First-principles data

According to DFT-PBEsol, the band of the Si-H stretch of SiH bonded to two N and O (one mode per cell) at the reacting site after the step Hf-O-H* + SiH(NMe2)3 → Hf-O-SiH(NMe2)2* + HNMe2 (earlier: HfCl4 binds at O-H and loses Cl as HCl, then H2O replaces the grafted group's Cl with OH, releasing HCl (three times)) on hydroxylated α-cristobalite SiO<sub>2</sub>(101) (single silanols, 4.9 OH/nm²) (cell area 1.6 nm²) (remark: not checked against measurements; the product may have lower forms) has an IR band intensity per simulation cell (electric field along the surface normal) of 39 km/mol.